- tetragonal palladium oxide (space group P4₂/mmc, #131), (201) facet: r²SCAN work function φ 5.19 eV
- Ni₂Mg₂H₅ (space group P4/mmm, #123): GGA-PBEsol bulk elastic modulus 100 GPa
- Rb2PbS2 (space group P21/c), (110) surface: r²SCAN surface formation energy 0.22 J/m²
- sibirskite (CaBO₃H): r²SCAN bulk elastic modulus 78 GPa
- wolframite-type magnesium tungstate: r2SCAN+rVV10 net spin moment 0.00 Bohr magnetons per atom
- Au₃NaO₄ (space group Pm3̄n, #223), (110) facet: r²SCAN work function φ 4.91 eV
- Mn₂TiB₄ (space group Immm, #71): r²SCAN mass per unit volume 5.61 g/cm³, energy relative to competing phases 31 meV atom⁻¹, cohesion energy 5.84 eV/atom, D(EF) 0.26 per eV per atom
- Mn₈Si₂B₃ (space group Pmmn, #59): r2SCAN+DMFT at 600 K with a fixed double counting, paramagnetic band gap of the paramagnetic state from DMFT 0.0 eV, largest DMFT instantaneous on-site magnetic moment (z component) 2.82 Bohr magnetons, long-time local moment from DMFT 2.35 Bohr magnetons
- Li2CdGeS4 (space group Pmn21): r2SCAN+rVV10 formation energy -1.00 eV/atom
- Al₂Rh (space group Fd3̄m, #227), (331) facet: r²SCAN surface formation energy 1.74 J/m²
- LaRuSi (space group P4/nmm): r²SCAN mass per unit volume 6.86 g/cm³, energy relative to competing phases -32 meV atom⁻¹, cohesion energy 5.81 eV/atom, D(EF) 0.73 per eV per atom
- Ba₂O₅S (space group C2/m, #12): r²SCAN net spin moment 0.00 Bohr magnetons per atom